Task: estimate the r2SCAN result for wurtzite CdS (space group P63mc) (+1% biaxial strain in the (11-20) plane).
Answer: (11-20) out-of-plane strain -1.123 %

Task: estimate the r2SCAN result for CoAuCu (space group P3m1) (+2% biaxial strain in the (11-20) plane).
Answer: (11-20) out-of-plane strain -1.662 %

Task: estimate the r2SCAN result for hexagonal close-packed Ir (+2.4% biaxial strain in the (11-20) plane).
Answer: (11-20) out-of-plane strain -1.568 %

Task: estimate the r2SCAN result for wurtzite GaP (space group P63mc) (-1.5% biaxial strain in the (11-20) plane).
Answer: (11-20) out-of-plane strain 0.861 %